First-principles data

formula, space group, system, theory, remark, result
B4 ZnO, -, point defect Cu(i), hybrid DFT (HSE06), a lower state may be missing; less sure for a partly filled d or f shell; the host's gap may be too narrow; this method missed its lab check, ε(2+/+) − E_v 0.58 eV; E_c − ε(2+/+) 1.97 eV
ferroelectric orthorhombic HfO2, -, "point defect Ti(Hf), N↑ − N↓ equivalent to 2 μB at q = +2 and 1 μB at q = +1", DD-r2SCAN, the same atoms are lower as another defect; the host itself traps this carrier about as well, ε(2+/+) − E_v 0.86 eV; E_c − ε(2+/+) 6.02 eV
2H-WSe2, -, point defect N(i), hybrid DFT (HSE06), a lower state may be missing; this method missed its lab check, ε(0/-) − E_v 0.70 eV; E_c − ε(0/-) 0.81 eV
3R-MoS2, R3m, "As on S's site, on the 3a site with 3 Mo neighbours at a mean 2.40 Å", r2SCAN+rVV10 with HSE06 band edges + a hydrogenic model with r2SCAN's band mass, this method missed its lab check, ε(0/-) − E_v 0.08 eV; E_c − ε(0/-) 1.34 eV
cubic SrTiO3, Pm-3m, Mo on Ti's site, DD-RSH-CAM, less sure for a partly filled d or f shell, ε(2+/+) − E_v 2.78 eV; E_c − ε(2+/+) 1.49 eV
La interstitial defect in hydrogenated a-C with 36 at.% H, -, "ensemble mean over amorphous models, lowest-energy site in each", r2SCAN+rVV10 on r2SCAN geometries, not checked against measurements; the glass is a bond-switching model, ε(+/0) − E_v 0.98 eV
w-AlN, -, point defect Mo(i), r2SCAN with HSE06 band edges, a lower state may be missing; less sure for a partly filled d or f shell; an unsure finite-size correction; the host's gap may be too narrow; the guest may have taken a host atom's site, ε(4+/3+) − E_v 0.78 eV; E_c − ε(4+/3+) 4.82 eV
InGaZnO4, #10, "N(O)-W(In) pair, cation-ordered cell, minimum-energy defect configuration for every charge state", hybrid DFT (HSE06), not checked against measurements, "ε(2+/+) − E_v 2.50 eV; shift per unit pressure of the (+2/+1) defect level measured from the valence band edge, E_T − E_V -26 meV/GPa; d(E_C − E_T)/dp, +2/+1 level 49 meV/GPa"